Zr3AlGe2Te3 (P3m1, #156) | r²SCAN+rVV10 | K0 56 GPa
BaSrSiO4 (Pnma) | HSE | volume per atom 17 Å³ per atom
Ga3RbO5 (Pna21, #33), (100) surface plane | r²SCAN | VBM depth below vacuum 5.5 eV
NiCuK2O4 (Pmn21, #31) | r²SCAN+U | calculated smallest valence-to-conduction band separation at the same k-point 1.36 eV
CdP2H (P21/c, #14) | r²SCAN | E_f -0.1 eV atom⁻¹
SbP6 (C2/m) | r²SCAN+rVV10 | magnetic moment 0.0 μB/atom
Ba16Sr7PtU8O48 (I4/m) | r²SCAN | volume per atom 17 Å³ per atom
KCu3Ni3ScP8O28 (P2, #3) | r²SCAN+U (remark: the magnetic order is undecided) | magnetic moment 0.0 μB/atom
SnSi20As24 (C2/m, #12) | r²SCAN+rVV10 | magnetic moment 0.0 μB/atom
CsY3F10 (Fm-3m) | r²SCAN+rVV10 | volume per atom 14 Å³ per atom
NdSI (P4/nmm) | r²SCAN+rVV10 | crystal density 5.70 g/cm³ | ΔE vs. competing phases 43 meV per atom; vs experiment: NdSI (rhombohedral, R-3m): density 5.01 g/cm³ (X-ray density)
Hg2Zn2Se3S (C2) | HSEsol | calculated band-gap energy 1.1 eV